First-principles data

Calculations on Al3 Pt1 Sc3 Si2 (space group P-62m, hexagonal) with DFT-r2SCAN yield a spectral reflectance R(λ) at 450 nm of 50 %, a spectral reflectance R(λ) at 550 nm of 54 %, a spectral reflectance R(λ) at 633 nm of 49 % and a spectral reflectance R(λ) at 650 nm of 49 %.

Calculations on Au1 N3 Ti4 (space group P63/mmc, hexagonal) with DFT-r2SCAN yield a spectral reflectance R(λ) at 450 nm of 54 %, a spectral reflectance R(λ) at 550 nm of 63 %, a spectral reflectance R(λ) at 633 nm of 64 % and a spectral reflectance R(λ) at 650 nm of 63 %.

Calculations on La1 Mg5 Sn2 (space group Immm, orthorhombic) with DFT-r2SCAN yield a spectral reflectance R(λ) at 450 nm of 62 %, a spectral reflectance R(λ) at 550 nm of 57 %, a spectral reflectance R(λ) at 633 nm of 57 % and a spectral reflectance R(λ) at 650 nm of 58 %.

Calculations on Al5 As1 Ru6 (space group Immm, orthorhombic) with DFT-r2SCAN yield a spectral reflectance R(λ) at 450 nm of 41 %, a spectral reflectance R(λ) at 550 nm of 33 %, a spectral reflectance R(λ) at 633 nm of 25 % and a spectral reflectance R(λ) at 650 nm of 24 %.

Calculations on Cr1 Mn5 Ti4 (space group P4/mmm, tetragonal) with DFT-r2SCAN yield a spectral reflectance R(λ) at 450 nm of 45 %, a spectral reflectance R(λ) at 550 nm of 44 %, a spectral reflectance R(λ) at 633 nm of 47 % and a spectral reflectance R(λ) at 650 nm of 48 %.

With DFT-r2SCAN, we obtain for CaIn8 (space group I4/mmm) a spectral reflectance R(λ) at 450 nm of 87 %, a spectral reflectance R(λ) at 550 nm of 87 %, a spectral reflectance R(λ) at 633 nm of 86 % and a spectral reflectance R(λ) at 650 nm of 86 %.

Calculations on In2 Sn1 Sr2 (space group C2/m, monoclinic) with DFT-r2SCAN yield a spectral reflectance R(λ) at 450 nm of 49 %, a spectral reflectance R(λ) at 550 nm of 50 %, a spectral reflectance R(λ) at 633 nm of 51 % and a spectral reflectance R(λ) at 650 nm of 51 %.

With DFT-r2SCAN, we obtain for Ag2 Yb1 (space group Imma, orthorhombic) a spectral reflectance R(λ) at 450 nm of 72 %, a spectral reflectance R(λ) at 550 nm of 73 %, a spectral reflectance R(λ) at 633 nm of 67 % and a spectral reflectance R(λ) at 650 nm of 67 %.